First-principles data

compound  symmetry  system  observed  method  remark  E_vac − E_CBM [eV]
cubic Na₃SbSe₄(001) surface  -  thickness t = 18.5 Å  -  DFT (PBE)  -  4.5
Sb₄S₃Se₃  -  two-dimensional crystal  -  rVV10  -  4.5
Hf₃S₅Te  -  two-dimensional crystal  -  DFT-LDA  doubtful  5.2
wurtzite ZnS(112̄0) surface  P6₃mc  thickness t = 5.8 Å  ZnS (cubic, F-43m): electron affinity = 3.9 eV (298 K)  PW91+U  -  3.5
gallium sulfide (GaS)  P6̄m2  two-dimensional crystal, 3L  -  HSE06@PBE  -  3.7
VAsO₅  P1̄  two-dimensional crystal, 1L nanosheet  -  LDA+U  -  7.0
Cd₃SSeTe(100) surface  Imm2  thickness t = 4.4 Å  -  HSE06@PBE  -  3.6
Janus PtSSe  -  two-dimensional crystal, 1L nanosheet  -  DFT (PBE)  doubtful  4.1
chalcopyrite CuAlS₂(110) surface  I4̄2d  thickness t = 3.7 Å  -  DFT (PBE)  -  3.2
rock-salt MgS  Fm-3m  (001) surface, 10.4 Å film  -  WC  -  2.6
α-GeTe(112̄0) surface  R3m  thickness t = 10.6 Å  GeTe (R3m): electron affinity = 4.2 eV (2e+20 carriers per cm³, from Al-Al2O3-GeTe junction, tunnelling)  RPBE  -  4.1
lead zirconium titanium oxide (Pb₂ZrTiO₆)  Amm2  (010)-oriented surface, thickness t = 16.1 Å  -  DFT-LDA  -  3.4
WMoS4  -  neutral W-on-Mo antisite in a sheet, 36-atom cell  -  DFT (PBE)  -  4.1
2H-WTe2  P63/mmc  sheet, 3 layers  -  rev-vdW-DF2  -  3.9
HfSSe  C2/m  sheet, 3 layers  -  r2SCAN+D3(BJ)  -  5.0
calcium molybdenum oxide (CaMoO₄)  I4₁/a  (001)-oriented surface, thickness t = 11.1 Å  -  DFT (PBE)  -  3.9
Al₆SbP₂As₃(101̄0) surface  P31m  thickness t = 18.1 Å  -  PW91  -  3.9
sodium lanthanum telluride (NaLaTe₂)  R3̄m  (101̄0)-oriented surface, thickness t = 4.0 Å  -  DFT (r2SCAN)  -  3.7
CdSiNSb(112̄0) surface  P3m1  thickness t = 9.8 Å  -  DFT (PBEsol)  -  4.1
scandium zinc aluminum oxide (ScZnAlO₄)  R3m  (112̄0)-oriented surface, thickness t = 4.9 Å  -  DFT (PBEsol)  -  3.4
CdGeI₄  Pm  two-dimensional crystal, 3L  -  DFT-LDA  -  3.9
CdI2-type PtSe₂  -  two-dimensional crystal, 2L  -  DFT (r2SCAN)  -  4.7
SnGeSe₂  P2₁/m  two-dimensional crystal, 1L nanosheet  -  HSE06@PBE  doubtful  3.1
LiBeAs  P4/nmm  (100) surface, 7.5 Å film  -  SCAN  -  2.7